Calculated properties

With transition-state theory on r2SCAN+rVV10, we obtain for the reaction Si-H + CH3OH → Si-OCH3 + H2 of one molecule with one Si-H bond in non-crystalline SiCN hydrogenated to 39 at.% H (cell formula Si₃₆N₂₂C₂₈H₅₄) (scissile bond 1.5 Å, one site picked for a low-lying TS, Si reaction center bound to 2 H, 1 N and 1 C, departing H bound to 1 Si) (remark: not checked against measurements; the glass is a bond-switching model; may be several orders of magnitude too high; no tunnelling or back reaction) a log10 of the reaction rate constant k in s⁻¹ at 25 °C, starting from the molecular precursor state beside the bond of -12.1 and a log10(r/s⁻¹) for the per-bond rate r at 25 °C and an equilibrium gas pressure of 1 bar of -12.1.
With harmonic transition-state theory on r2SCAN+rVV10//rev-vdW-DF2, we obtain for Al(C₂H₅)F* dissociation into AlF* and C₂H₅* on the Al/Ni-terminated NiAl(110) surface (remark: the same calculation in rev-vdW-DF2 missed its lab check on barriers; the saddle has no imaginary mode on a rigid slab) a log10(k1/s⁻¹), forward step, T = 200 °C of 3.6, a log10(k1/s⁻¹), forward step, T = 300 °C of 5.1, a log10(k1/s⁻¹), forward step, T = 400 °C of 6.2 and a log10 kb (s⁻¹ per site, unit coverages) at 300 °C of 12.0.
Calculations on Sb on Hf's site in HfZrO4 [Pc] (polar orthorhombic phase, Hf and Zr in alternate (001) planes, charge -2, spin 1/2, about C1 symmetry, nucleus: Zr with 7 O at 2.13 to 2.35 Å, with the most spin) with DD-PBE0 on HSE06 geometries (remark: hardly checked against measurements for such a metal; this charge is never the stable one; a lower, rearranged state exists; much of the isotropic part may be the PAW potential's error; the isotropic part is numerically unsure by about 3 MHz; the orbital term is left out, and may be large; the isotropic part lacks core polarization) yield a ⁹¹Zr Fermi contact term A_iso of 49.6 MHz.
With LAK, we obtain for ε1-Cu3Ge [Pmmn] (r2SCAN structure, axes a < c < b) a ballistic conductance per unit area across the (001) plane of 0.717 ×10¹⁵ S/m², a ballistic conductance per unit area across the (100) plane of 0.803 ×10¹⁵ S/m², a ballistic conductance per unit area across the (010) plane of 0.806 ×10¹⁵ S/m², a ballistic conductance per unit area across the (110) plane of 0.835 ×10¹⁵ S/m², a ballistic conductance per unit area across the (101) plane of 0.803 ×10¹⁵ S/m² and a ballistic conductance per unit area across the (011) plane of 0.752 ×10¹⁵ S/m².
With PW6B95-D3(BJ)//ωB97X-D3(BJ), we obtain for the vapor-phase conversion of MoBr₄ and Al(CH₃)₂Cl into MoBr₃Cl and Al(CH₃)₂Br by exchange of ligands (remark: not checked against measurements) a ΔH_rxn at 298 K of 9.5 kJ mol⁻¹.
Calculations on tricarbonyl(trimethylenemethane)ruthenium adsorbed on a full inhibitor layer of pivalic acid (bound by tBuCOOH + OH* → C5H9O2* + H2O; 2.8 per nm²) on amorphous SiO2 with 4.1 OH per nm² (1.45 nm² cell) with transition-state theory on optB88-vdW//r2SCAN+rVV10 (remark: not checked against measurements; one patch of a glass that a learned potential made; the slab has a lower form; with estimated vibrations) yield an activation energy for molecular desorption from the Arrhenius equation at 250 °C of 0.77 eV, a base-10 logarithm of the rate constant for desorption of the intact molecule in s⁻¹ at 150 °C of 8.3, a base-10 logarithm of the rate constant for desorption of the intact molecule in s⁻¹ at 250 °C of 10.1 and a base-10 logarithm of the rate constant for desorption of the intact molecule in s⁻¹ at 350 °C of 11.3.
Calculations on a free-standing (-201) film of 10 cation layers cut from β (C2/m) Ga2O3 (indexed on a 12.2 × 3.0 × 5.8 Å cell, bare) with r2SCAN+rVV10 (remark: the same calculation in HSE06 missed its lab check; the k-mesh can miss a band edge) yield an ionisation potential from the bulk valence band maximum averaged over the two faces of 8.37 eV.
With ωB97M-V//r2SCAN+rVV10, we obtain for tetrakis(dimethylamido)titanium adsorbed on amorphous Al₂O₃ with 7.2 OH/nm² (1.11 nm² of surface per supercell) (remark: not checked against measurements; one patch of a glass that a learned potential made; the slab has a lower form) an energy change on adsorption of the intact molecule (negative if bound) of -1.72 eV.